Simulation summary

Crystal  Case  Method  Remark  Shift in the hafnium 4f binding energy from its average in the interior of the monoclinic HfO₂ in the structure without the defect [eV]
m-HfO₂(001)/a-SiO₂ heterostructure  Hf atom (bonded to 5 O at 1.94 to 2.21 Å; 2.7 Å from the defect's centre; 1.3 Å into the monoclinic HfO2 from the interface) at interstitial H (charge +1; 0.5 Å into the amorphous SiO2 from the interface) in a stack  HSE06 ΔSCF  atoms' shifts narrowly missed their lab check; one small model of the interface; the frozen core made Hf's shifts 21% too large in test molecules  1.08